C₂VZr (space group P4/mmm), P_C defect (next to 4 V and 2 Zr), 1 in 16
functional: PET-OMAD-S (machine-learned potential)
substitution energy: -0.02 eV

GeSi7 (space group Pm), N substituting for Ge, 1 in 4
functional: PET-OMAD-S (machine-learned potential)
substitution energy: 0.53 eV

CdS₂Zn (space group P4̄m2), Au_Cd defect, under -1.5% of biaxial strain in the (001) plane, 1 in 8
functional: GGA-PBE
substitution energy: 2.19 eV

LaP₂Ru₂ (space group I4/mmm), Ba_La defect, 1 in 5
functional: GGA-PBE
substitution energy: 0.99 eV